Calculated properties

## underdense amorphous InGaZnO4 of density 4.75 g/cm³, In atom (bonded to 4 O; 3.74 Å from the defect) at an O vacancy holding one H (charge -1; as H on metal; the missing O was bonded to 1 Ga and 3 Zn; nearest metals Ga at 1.7 Å, Zn at 1.8 Å, Zn at 2.1 Å, Ga at 3.7 Å and In at 3.7 Å)
HSE06 on r2SCAN geometries results
remark: such values missed their lab check, which had only other elements; a learned potential made the glass; it may ionize in a larger cell; metals trap two of the electrons, and in HSE06 such forms are almost never as stable as charge +1
quadrupole coupling C_Q of ¹¹⁵In: -193 MHz